{"formula": "TaNb3P4", "sg": "No. 1", "case": "C2 order", "xc": "HSEsol", "theoretical band gap [eV]": 0.00}
{"formula": "VSSe", "case": "two-dimensional crystal, -0.5% biaxial strain in its plane", "xc": "HSE", "theoretical band gap [eV]": 1.05}
{"formula": "SnSi3C4", "sg": "No. 215", "case": "-1.2% uniaxial strain along [111]", "xc": "HSE06@PBE", "theoretical band gap [eV]": 2.43}
{"formula": "Ge5SnO6", "case": "two-dimensional crystal", "xc": "HSE06@PBE", "theoretical band gap [eV]": 3.73}
{"formula": "CaLu2ZrCu4", "sg": "No. 166", "case": "+1.5% uniaxial strain along [0001]", "xc": "PW91", "theoretical band gap [eV]": 0.00}
{"formula": "Pt2CdZn", "sg": "No. 123", "xc": "vdW-DF", "theoretical band gap [eV]": 0.00}
{"formula": "LaGdO3 (lanthanum gadolinium oxide)", "sg": "No. 156", "xc": "HSE", "theoretical band gap [eV]": 5.62}
{"formula": "TaW", "sg": "No. 10", "case": "+0.5% uniaxial strain along [100]", "xc": "GGA-PBEsol", "theoretical band gap [eV]": 0.00}
{"formula": "AsTaF8", "sg": "No. 65", "case": "at 1.5 GPa", "xc": "optB86b-vdW", "theoretical band gap [eV]": 2.64}
{"formula": "MgCdZn2O4", "sg": "No. 156", "xc": "HSE", "theoretical band gap [eV]": 2.02}
{"formula": "La4N3F3", "sg": "No. 10", "case": "-1.5% biaxial strain in the (001) plane", "xc": "HSEsol", "theoretical band gap [eV]": 1.83}
{"formula": "γ-magnesium hydride", "case": "started as Pca21", "xc": "DFT-LDA", "theoretical band gap [eV]": 3.28}